Calculated properties

DFT-PBEsol gives rhombohedral titanium chromium carbide Ti$_2$Cr$_2$C$_3$ [R$\bar{3}$m] a cell volume per atom of 10.0 Å³/atom.
OFR2 gives Sn substituting for Al in AlBiS2 [C2/m] (1 in 8) (remark: doubtful: it includes the strain energy of another functional's geometry) a substitution energy E$_{sub}$ of 2.23 eV.
DFT-PBEsol predicts that Ti2C [Fd-3m] has a unit-cell parameter a of 8.549 Å. In the lab, it shows a = 8.6 Å (ordered carbon vacancies, 33 at.% C).
HISS gives the (100) facet of orthorhombic silver sulfide Ag$_2$S$_3$ [Fdd2] (12.0 Å slab) a conduction band minimum below the vacuum level of 4.08 eV.
PET-OMAD-S (machine-learned potential) gives triclinic Nb$_2$Pt$_2$S$_4$Te$_3$Se [P1] (remark: doubtful: it includes the strain energy of another functional's geometry) a ΔH$_{mix}$ relative to NbPtS$_2$Se$_2$ (Cm) and NbPtS$_2$Te$_2$ (Cm) of -4.551 meV/atom.
MS2 gives the (11$\bar{2}$0) facet of rhombohedral cadmium sulfide CdS [R3m] (8.2 Å slab) an ionization potential of 6.23 eV. Experimentally, CdS (phase not stated) has an ionisation energy of 7.26 eV (photothreshold).
r2SCAN+D3(BJ)-ATM gives a Si-on-O substitution (Si$_\text{O}$) (site 3 of 4) in h-YInO$_3$ (site fraction 1/18) a substitution energy E$_{sub}$ of 9.01 eV.
DFT-PBEsol predicts that the (11$\bar{2}$0) facet of rhombohedral silver gallium telluride AgGaTe$_2$ [R3m] (8.9 Å slab) has a conduction band minimum below the vacuum level of 4.32 eV.